Computed values

When ordered In₀.₈Ga₀.₂N [Imm2, no. 44] is calculated with PET-OMat-S (machine-learned potential), the θD from elastic constants is 415.9 K.
When Fe₅SiAs [P4/mmm, no. 123] is calculated with PBEsol+SOC, the average DOS within approximately ±0.2 eV of the Fermi level is 1.113 states/eV per atom, the largest local spin magnetic moment μ_spin is 2.248 μ_B and the largest single-atom μ_orb (magnitude) is 0.054 μ_B.
When Sc₂CdO₄ [Fd3̄m, no. 227] is calculated with HSE06, the computed energy band gap is 4.49 eV.
We ran Tersoff (force field) on 15R-silicon carbide [R3m, no. 160] (biaxially strained by +1.6% in the (112̄0) plane) and found that its energy relative to the unstrained structure is 8.971 meV atom⁻¹ and its ⟨σ∥⟩ (tension positive) is 8.650 GPa.
We ran r2SCAN on PdB [I4/mmm] (remark: without LO-TO splitting) and found that its maximum zone-center phonon frequency (no LO-TO splitting) is 956 cm⁻¹.
When Na2Be2SbAs [P-3m1] (2 + 2 superlattice) is calculated with PBEsol, the incompressibility is 41 GPa.
We ran PET-MAD-S 1.6+D3(BJ) (machine-learned potential) on Bi₄P₂Se₃ [P3̄m1, no. 164] and found that its incompressibility is 44 GPa.
When Sc₂AgAsSe₂ [I4̄m2, no. 119] (uniaxial strain ∥ [100]: +2%) is calculated with PBEsol, the energy relative to the unstrained structure is 0.733 meV atom⁻¹ and the uniaxial stress (tension positive) is 0.427 GPa.
We ran PET-OMat-S (machine-learned potential) on Rb₃TeH [Pm3̄m, no. 221] and found that its mean atomic volume is 36.5 Å³/atom.
We ran r2SCAN on CaKClBr₂ [Cmcm, no. 63] and found that its direction-averaged optical dielectric constant is 2.797 and its orientationally averaged refractive index in the long-wavelength limit is 1.673.
We ran r2SCAN+rVV10 on ordered Zr₀.₂₅Ti₀.₇₅Cu [P4mm, no. 99] (remark: doubtful: it includes the strain energy of another functional's geometry) and found that its ΔHf is -0.12 eV/atom.
When ordered Ga₀.₂In₀.₈As₀.₆Sb₀.₄ [R3m, no. 160] is calculated with PBEsol, the ΔHf is -0.14 eV/atom.
When ordered Hf₀.₅Ti₁.₅Zr₂N [Fmmm, no. 69] is calculated with HSE06, the average DOS within approximately ±0.2 eV of the Fermi level is 0.696 states/eV per atom.
We ran AM05 on MnZr₃O [Pm3̄m, no. 221] (remark: without LO-TO splitting) and found that its maximum zone-center phonon frequency (no LO-TO splitting) is 553 cm⁻¹.
We ran HSE06 on Pt2SeS [Fmmm] (-1.5% uniaxial strain along [100]) (remark: without LO-TO splitting) and found that its maximum zone-center phonon frequency (no LO-TO splitting) is 408 cm⁻¹.
When VAu₃S₃Se [R3m, no. 160] is calculated with vdW-DF3-opt1, the computed energy band gap is 0.52 eV.